[HSE] LiCu2VS4 (P-42m): calculated electronic band gap = 1.96 eV
[HSE] AgAs2 (P21/c): calculated electronic band gap = 0.94 eV